DFT results

[r2SCAN + SOC] Cd4MgSe5 (R3m, #160): valence-band spin splitting Δ_v = 0.00 meV, conduction-band spin splitting = 0.00 meV
[r2SCAN + SOC] Ca2GeO4 (calcium orthogermanate) (Fddd, #70): valence-band spin splitting Δ_v = 0.00 meV, linear-in-k valence-band spin-splitting parameter = 0.00 eV Å, conduction-band spin splitting = 0.00 meV, spin-splitting coefficient α for conduction electrons = 0.00 eV Å
[r2SCAN + SOC] InTlFr2F6 (Fm-3m, #225): valence-band spin splitting Δ_v = 0.00 meV, linear-in-k valence-band spin-splitting parameter = 0.00 eV Å, conduction-band spin splitting = 0.00 meV, spin-splitting coefficient α for conduction electrons = 0.00 eV Å
[r2SCAN + SOC] Zn4CdTe5 (P3m1, #156): valence-band spin splitting Δ_v = 0.00 meV, conduction-band spin splitting = 0.00 meV
[r2SCAN + SOC] TcCs2H9 (P-62m, #189): valence-band spin splitting Δ_v = 6 meV, linear-in-k valence-band spin-splitting parameter = 0.06 eV Å, conduction-band spin splitting = 0.00 meV
[r2SCAN + SOC] NbIrSr2O6 (Fm-3m, #225): valence-band spin splitting Δ_v = 0.00 meV, linear-in-k valence-band spin-splitting parameter = 0.00 eV Å, conduction-band spin splitting = 0.00 meV, spin-splitting coefficient α for conduction electrons = 0.00 eV Å
[r2SCAN + SOC] Cu3TaTe2Se2 (Cmm2): valence-band spin splitting Δ_v = 6 meV, linear-in-k valence-band spin-splitting parameter = 0.21 eV Å, conduction-band spin splitting = 32 meV, spin-splitting coefficient α for conduction electrons = 0.50 eV Å
[r2SCAN + SOC] C6H8Na2O11S2 (P-1, #2): valence-band spin splitting Δ_v = 0.00 meV, linear-in-k valence-band spin-splitting parameter = 0.00 eV Å, conduction-band spin splitting = 0.00 meV, spin-splitting coefficient α for conduction electrons = 0.00 eV Å
[r2SCAN + SOC] BiCrO4Cl (C2/m): valence-band spin splitting Δ_v = 0.00 meV, linear-in-k valence-band spin-splitting parameter = 0.00 eV Å, conduction-band spin splitting = 0.00 meV, spin-splitting coefficient α for conduction electrons = 0.00 eV Å
[r2SCAN + SOC] HgAtF (P-1, #2): valence-band spin splitting Δ_v = 0.00 meV, linear-in-k valence-band spin-splitting parameter = 0.00 eV Å, conduction-band spin splitting = 0.00 meV, spin-splitting coefficient α for conduction electrons = 0.00 eV Å
[r2SCAN + SOC] Ca2PbZrO6 (R3): valence-band spin splitting Δ_v = 13 meV, conduction-band spin splitting = 0.00 meV
[r2SCAN + SOC] HgCu2S (I-42d, #122): valence-band spin splitting Δ_v = 18 meV, conduction-band spin splitting = 33 meV
[r2SCAN + SOC] AgCuNa4P2 (C2/m, #12): valence-band spin splitting Δ_v = 0.00 meV, linear-in-k valence-band spin-splitting parameter = 0.00 eV Å, conduction-band spin splitting = 0.00 meV, spin-splitting coefficient α for conduction electrons = 0.00 eV Å
[r2SCAN + SOC] Ra2OAtF (C2/m, #12): valence-band spin splitting Δ_v = 0.00 meV, linear-in-k valence-band spin-splitting parameter = 0.00 eV Å, conduction-band spin splitting = 0.00 meV, spin-splitting coefficient α for conduction electrons = 0.00 eV Å
[r2SCAN + SOC] AgGa3As2Se2 (P-4m2): valence-band spin splitting Δ_v = 0.00 meV, linear-in-k valence-band spin-splitting parameter = 0.07 eV Å, conduction-band spin splitting = 1 meV, spin-splitting coefficient α for conduction electrons = 0.17 eV Å
[r2SCAN + SOC] Rb3Fr2AtO6 (C2/m, #12): valence-band spin splitting Δ_v = 0.00 meV, linear-in-k valence-band spin-splitting parameter = 0.00 eV Å, conduction-band spin splitting = 0.00 meV, spin-splitting coefficient α for conduction electrons = 0.00 eV Å
[r2SCAN + SOC] Ca2MgWO6 (C2/m): valence-band spin splitting Δ_v = 0.00 meV, linear-in-k valence-band spin-splitting parameter = 0.00 eV Å, conduction-band spin splitting = 0.00 meV, spin-splitting coefficient α for conduction electrons = 0.00 eV Å
[r2SCAN + SOC] ZrHg3Se2Cl6 (P2_1/c, #14): valence-band spin splitting Δ_v = 0.00 meV, linear-in-k valence-band spin-splitting parameter = 0.00 eV Å, conduction-band spin splitting = 0.00 meV, spin-splitting coefficient α for conduction electrons = 0.00 eV Å
[r2SCAN + SOC] Cs2InI5 (I4mm): valence-band spin splitting Δ_v = 110 meV, linear-in-k valence-band spin-splitting parameter = 0.58 eV Å, conduction-band spin splitting = 0.00 meV, spin-splitting coefficient α for conduction electrons = 0.09 eV Å
[r2SCAN + SOC] C13H11Cl2NO4 (P-1): valence-band spin splitting Δ_v = 0.00 meV, linear-in-k valence-band spin-splitting parameter = 0.00 eV Å, conduction-band spin splitting = 0.00 meV, spin-splitting coefficient α for conduction electrons = 0.00 eV Å
[r2SCAN + SOC] Mo3NaRbO10 (Pnma, #62): valence-band spin splitting Δ_v = 0.00 meV, linear-in-k valence-band spin-splitting parameter = 0.00 eV Å, conduction-band spin splitting = 0.00 meV, spin-splitting coefficient α for conduction electrons = 0.00 eV Å
[r2SCAN + SOC] La6FeBr10 (P41): valence-band spin splitting Δ_v = 2 meV, conduction-band spin splitting = 0.00 meV
[r2SCAN + SOC] La2GeO4Se (Pbcm, #57): valence-band spin splitting Δ_v = 0.00 meV, linear-in-k valence-band spin-splitting parameter = 0.00 eV Å, conduction-band spin splitting = 0.00 meV, spin-splitting coefficient α for conduction electrons = 0.00 eV Å
[r2SCAN + SOC] MgBa2AsP (Cmc2_1, #36): valence-band spin splitting Δ_v = 0.00 meV, linear-in-k valence-band spin-splitting parameter = 0.18 eV Å, conduction-band spin splitting = 0.00 meV